## Mn₂S₃ [R3̄c, no. 167]
LDA results
net magnetic moment: 0.00 μB per atom